First-principles data

triclinic magnesium zinc oxide Mg5Zn2O7 (P-1, #2), neutral vacant Zn site, 28 atoms per supercell, pure elements as reference / DFT (PBE) / ΔEf: 4.6 eV
tetragonal ordered ZnSe0.5Te0.5 (P-4m2, #115), neutral vacant Te site, 32 atoms per supercell, pure elements as reference / DFT (PBEsol) / ΔEf: 2.8 eV
1T-NbS2, neutral vacant Nb site, 27-atom supercell at +1% equibiaxial strain parallel to (0001), Nb-rich growth conditions / PET-OMat-S (machine-learned potential) (remark: doubtful: it includes the strain energy of another functional's geometry) / ΔEf: 4.1 eV
triclinic ordered Sb2S0.5Se1.5Te (P1, #1), neutral vacant Sb site (site 3 of 4), 30 atoms per supercell, pure elements as reference / PET-OMAD-S+D3(BJ) (machine-learned potential) / ΔEf: 1.4 eV
hexagonal molybdenum nitride Mo2N (P63/mmc, #194), neutral C at an interstitial site, 24-site supercell, μ_Mo at the Mo-rich limit / DFT (PBE) / ΔEf: -0.5 eV
trigonal ordered W0.25Mo0.75S1.5Se0.5 (P3m1, #156), neutral O at an interstitial site, 36 atoms per supercell, pure elements as reference / PBE+D3(BJ) (remark: doubtful: the cells may differ in a second way, such as a distortion that only some of them made, so their differences needn't come from the stated change) / ΔEf: -0.2 eV
Sn4GeS3Te2 (Cm), neutral Ge interstitial, 30-atom cell, from the pure elements / MACE-MPA-0 (machine-learned potential) / ΔEf: 0.7 eV
orthorhombic ordered In0.5Al0.5N (Pmn21, #31), neutral In interstitial, 32 atoms per supercell, pure elements as reference / DFT-LDA (remark: doubtful: it includes the strain energy of another functional's geometry) / ΔEf: 6.5 eV